Calculations on MgHg₂ZnS₄ (P3m1, trigonal) with r2SCAN meta-GGA yield a lowest ω_opt(Γ) (< 0 if imaginary) of 19.59 cm^-1, an average lattice thermal conductivity at room temperature of 1.481 W m⁻¹ K⁻¹, an in-plane (⊥ c) lattice thermal conductivity at room temperature of 1.968 W m⁻¹ K⁻¹ and an average lattice thermal conductivity of the isotopically pure crystal at room temperature of 1.515 W m⁻¹ K⁻¹.
Calculations on Sr₃Lu₂O₅Te (P4/mmm, tetragonal) with r2SCAN meta-GGA yield a formation energy per atom of -3.2 eV per atom.
With DFT (PBEsol), we obtain for Ca₂HfZrO₆ (C2/m, monoclinic) a formation energy per atom of -3.4 eV per atom.
Calculations on ScHf₄Cu (P4/mmm, tetragonal) with DFT (PBEsol) yield a bulk modulus B of 97 GPa.